Computed values

compound & symmetry & system & functional & calculated minimum direct band gap [eV] \\
\hline
Co$_2$MgO$_4$ & Pmmn & -2.4% (100) biaxial strain & PBE & 0.629 \\